DFT results

bare NiAl(110) surface, surface Ni atom (bonded to 6 Al and 4 Ni, and to Si of the adsorbate; 0.1 Å below the adsorbate-free surface's top heavy atom) beside reacted SiCl4 (split into Cl3Si (on Al and Ni) and Cl (on Al and Ni)), coverage 1.08 per nm² | PBEsol ΔSCF on r2SCAN+rVV10 geometries (remark: its lab check passed, but had no case like this; other products may be lower) | Fermi-referenced Ni 2p3/2 XPS binding energy calibrated to a single measured peak: 853.45 eV | Ni 2p3/2 BE shift from the substrate signal: 0.57 eV
Hf_Ta substitutional defect in amorphous Ta4N5, mean over sites | DFT (r2SCAN) (remark: not checked against measurements; a learned potential made the glass; sites were chosen for an easy hop of the host's atom) | binding energy with an adjacent tantalum vacancy, positive when binding is favorable: 0.16 eV | migration barrier into a neighboring Ta vacancy: 0.71 eV | vacancy-hop activation energy relative to Ta self-diffusion (migration barrier difference minus binding energy): -0.36 eV
amorphous InGaZnO4 (cooled at 3 K/ps), O atom (neighbours Ga at 1.83 Å (which has 4 O), Zn at 1.92 Å (4 O), Zn at 1.93 Å (4 O)), defect-free, quenched sample 1 | HSE06 ΔSCF on r2SCAN geometries (remark: not checked against measurements; a learned potential made the glass) | oxygen 1s core-level binding energy minus its mean value in the film without defects: -0.20 eV
initially bare Al(110), after adsorbing 17.8 S per nm², reaction H2S(g) → S(surface) + H2(g), 0.90 nm² cell | r2SCAN+rVV10 (remark: this method missed its lab check; a rebuilt layer, which a real surface needn't reach) | mean reaction energy between zero coverage and this coverage: -1.83 eV
an isolated pair of neutral Xe and Hg atoms, lowest electronic state found, head-on collision, by centre-of-mass energy | scalar-relativistic LDA (remark: not checked against measurements) | r_min at 1 eV: 2.583 Å | r_min at 3 eV: 2.273 Å | r_min at 10 eV: 1.921 Å | r_min at 30 eV: 1.615 Å | r_min at 100 eV: 1.303 Å | r_min at 300 eV: 1.044 Å
cubic diamond (carbon), O substitutional | r2SCAN with HSE06 band edges | maximum stable charge state: 2 e
SiH4 on a clean Si(111) slab with a (2×2) adatom–rest-atom structure, coverage 0.65 per nm², intact | ωB97M-V//r2SCAN+rVV10 (remark: the same calculation in r2SCAN+rVV10 missed its lab check) | adsorbate binding energy Eb (more negative = stronger binding): -0.33 eV
adsorbed SiCl2CH3 on Si-terminated tetragonal WSi2(112) | optB88-vdW//rev-vdW-DF2 (remark: the same calculation in rev-vdW-DF2 missed its lab check; some starts fell apart, so it may be short-lived) | energy of formation from CH4(g), SiH4(g), HCl(g) and H2(g): -2.74 eV
3C-carborundum, Ta interstitial, charge +3, no free-carrier scattering, 1e20 defects/cm³ | PBEsol (partly with r2SCAN force constants) + T-matrix and Boltzmann transport (remark: the same calculation in r2SCAN missed its lab check on dopants that give free carriers; the defect's scattering is probably a little low; may not be converged in the phonon mesh; from a small supercell, whose images affect the defect strongly; rough, as a distortion around the defect is nearly unstable) | phononic thermal conductivity kph at 200 K: 120 W/mK | phononic thermal conductivity kph at 400 K: 89.5 W/mK | phononic thermal conductivity kph at 600 K: 72.5 W/mK
the aqueous cleavage of the Si-O bond of Si(OH)2F-OSiH3 (a cluster model of SiO2) by H3PO4 with H3O⁺, 3 further explicit waters, etchant at 1 mol/L, its parts already together, associative path | PBE0-D3(BJ)/SMD//B3LYP-D4 (remark: this method missed its lab check) | relative Gibbs energy of the pre-reactive complex (25 °C, separated reactants as zero): 17.1 kJ mol⁻¹ | ΔG‡(TS1) vs. separated reactants (Si–O formation, 25 °C): 42.2 kJ mol⁻¹ | Gibbs free energy of the first intermediate (adduct) relative to the separated reactants at 25 °C: 22.3 kJ mol⁻¹ | G_rel of intermediate 2 (adduct, 25 °C, reference: reactants at infinite separation): 60.1 kJ mol⁻¹ | Gibbs free energy change from the separated reactants to the product complex at 25 °C: 21.2 kJ mol⁻¹
CHC(O)CHCO(ads) → CC(O)CHCO(ads) + H(ads) on the Ru(10-11) surface | harmonic transition-state theory on optB88-vdW//rev-vdW-DF2 (remark: the same calculation in rev-vdW-DF2 missed its lab check on barriers) | log10 k_fwd (s⁻¹) at 200 °C: 8.2 | log10 k_fwd (s⁻¹) at 300 °C: 9.1 | log10 k_fwd (s⁻¹) at 400 °C: 9.8 | lg(k_rev/s⁻¹) at 300 °C, site-normalised, unit coverages: 5.7
MeNH2 adsorbed on bare cubic TaN(100), distorted, coverage 0.65 per nm², intact | RPBE (remark: the same calculation in r2SCAN+rVV10 missed its lab check; the thin slab distorts; the surface is metastable, as it has a lower form) | adsorbate binding energy Eb (more negative = stronger binding): -0.75 eV
RuO4 on non-crystalline Al2O3 with 7.2 F per nm², coverage 0.90 per nm², intact | RPBE-D3//r2SCAN+rVV10 (remark: not checked against measurements; one small patch, and a learned potential made the glass; the surface is metastable, as it has a lower form) | adsorbate binding energy Eb (more negative = stronger binding): -0.78 eV
an O vacancy with added 2 H near the interface of amorphous HfO2 on amorphous InGa3Zn2O8, 6.3 Å into the amorphous InGa3Zn2O8 from interface 1 | HISS (remark: one site in one model; the glass itself may hold the carrier; the passivant doesn't stay bonded at the defect; a nearby site is lower; a lower state of another sort isn't counted; the defect moves or rebonds away from this site; includes a wider rearrangement of the stack; the same calculation in HSE06 missed its lab check) | (+4/+2) charge transition level above the VBM of amorphous InGa3Zn2O8: 2.85 eV
cubic copper in Fm-3m, no. 225, O-S pair (interstitial O and S on Cu's site), 108-site supercell | DFT (r2SCAN) (remark: not checked against measurements) | E_bind for the most energetically favourable geometry found (positive if bound): 0.249 eV
tetragonal ordered Ge0.25Si0.75 in P-4m2, no. 115, Ir at the Si position, an ordered alloy, on the 1c site with 4 Si neighbours at a mean 2.36 Å | G0W0@r2SCAN + r2SCAN relaxation energies (remark: spin-orbit coupling matters here, and is left out; less sure for a partly filled d or f shell; not converged with the cell's size; not checked against measurements) | (+1/0) level relative to the valence band maximum: 0.53 eV